rev-vdW-DF2 on r²SCAN+rVV10 geometries run on low-density SiO2 glass, one Ne atom (remark: not checked against measurements; the glass is a bond-switching model; in some cells the barrier is only a lower bound for its path, or a lower path may be missing, or the top is approximate, as no saddle converged) finished: permeation energy barrier ΔE_perm (top of the easiest pathway through the glass, with the free gas as zero), median value for 5 cells = -0.05 eV, activation energy for diffusion, from the most stable site to the top of the easiest path through the glass (median of 5 cells) = 0.04 eV
r²SCAN+rVV10 run on amorphous porous organosilicate (SiCOH) with a 2:3 molar ratio of methyl groups to silicon (Si27C18O45H54 structural model), one HCl molecule (remark: not checked against measurements; the glass is a bond-switching model; in some cells a lower path may be missing, or the top is approximate, as no saddle converged, or the gas only turns or shifts at the saddle) finished: permeation energy barrier ΔE_perm (top of the easiest pathway through the glass, with the free gas as zero), median value for 5 cells = -0.22 eV, ZPE-corrected E_a for permeation (energy maximum on the lowest-barrier route through the amorphous solid, relative to the free gaseous permeant, median of 5 cells) = -0.20 eV, activation energy for diffusion, from the most stable site to the top of the easiest path through the glass (median of 5 cells) = 0.20 eV, ZPE-corrected diffusion barrier (highest point on the lowest-barrier path through the glass, relative to the most stable site, median of 5 cells) = 0.17 eV